{"formula": "Sr12Zn2Co6O25", "sg": "C2/m", "xc": "r2SCAN+U", "maximum sphere-projected spin moment [μ_B]": 2.78, "stabilization energy of the best altermagnetic state over the best competing magnetic state [meV per magnetic atom]": -67}
{"formula": "alpha-RbN₃", "xc": "r2SCAN shifted to the HSE06 gap", "n⊥c (λ = 589 nm)": 1.87, "n (E ∥ c, λ = 589 nm)": 1.47}
{"formula": "SnTl₂As₂O₆", "sg": "P3̄m1", "xc": "r2SCAN+rVV10", "electron density-of-states effective mass [m_e]": 2.0, "CB effective density of states at 300 K [cm⁻³]": 7e+19, "energy of the next conduction band above the lowest one [eV]": 0.99, "mh [m_e]": 1.6, "mdh* [m_e]": 8.7, "effective density of states in the valence band at 300 K [cm⁻³]": 6.5e+20}
{"formula": "CrGeS₃", "sg": "R3̄", "xc": "HSE06 hybrid DFT", "computed direct gap Eg^dir [eV]": 2.51}
{"formula": "C₁₆H₁₈Cl₂N₂OZn", "sg": "P1̄", "xc": "r2SCAN+rVV10", "electron effective mass along an axis tilted 10 degrees from [11̄0] [m_e]": 6.0, "electron effective mass along an axis tilted 14 degrees from [110] [m_e]": 27}
{"formula": "Ta3Nb2W", "sg": "P21/m", "xc": "r2SCAN meta-GGA", "lightness (L*)": 76, "colour parameter a*": 1, "color parameter b*": 0.00, "chroma (C*ab)": 1}
{"formula": "Mn3GeO6", "sg": "R3", "xc": "r2SCAN+U", "Mn 3d electron count per atom (filled states)": 5.0, "occupied Mn 3d band center relative to the valence band maximum [eV]": -3.31, "Ge 4s electron count per atom (filled states)": 0.6, "occupied Ge 4s band center relative to the valence band maximum [eV]": -8.62, "Ge 4p electron count per atom (filled states)": 0.9, "occupied Ge 4p band center relative to the valence band maximum [eV]": -5.88}
{"formula": "merwinite (MgCa₃Si₂O₈)", "xc": "r2SCAN shifted to the HSE06 gap", "long-wavelength limit of the optical refractive index n∞": 1.71, "optical permittivity ε_opt": 2.93, "refractive index n (λ = 589 nm)": 1.73, "long-wavelength refractive-index anisotropy": 0.017, "birefringence Δn at 589 nm": 0.018, "Abbe coefficient": 62, "observed": "refractive index 1.712 (merwinite, at 589 nm), size of the birefringence 0.016 (merwinite)"}
{"formula": "LaCrAs2", "sg": "R-3m", "xc": "r2SCAN meta-GGA", "volume-normalized absorption cross section of a small nanosphere in water (400–700 nm) [μm²/μm³]": 13, "volume-normalized absorption cross section of a small nanosphere in water (700–1350 nm) [μm²/μm³]": 3.6}
{"formula": "PdCu₂F₆", "sg": "C2/c", "xc": "r2SCAN+U", "copper electric field gradient (Vzz) [×10²¹ V/m²]": -19.3, "electric field gradient asymmetry η at the copper nucleus": 0.33, "magnitude of CQ(Cu) [MHz]": 103, "Cu NQR frequency ν_NQR (highest line) [MHz]": 52.2}
{"formula": "RuNi₆Ca₃B₂", "sg": "R3̄m", "xc": "r2SCAN meta-GGA", "ωp [eV]": 2.83, "root-mean-square Fermi velocity [×10⁵ m/s]": 2.36, "ρ0λ product [×10⁻¹⁶ Ω m²]": 15.4, "lowest free-carrier plasma energy [eV]": 2.56, "largest intraband plasma frequency [eV]": 3.30, "ρλ product along the best axis [×10⁻¹⁶ Ω m²]": 11.3}
{"formula": "NpTlBr₄", "sg": "C2/c", "xc": "r2SCAN+rVV10", "effective hole mass parallel to b [m_e]": 3.5, "mh* along a [m_e]": 16}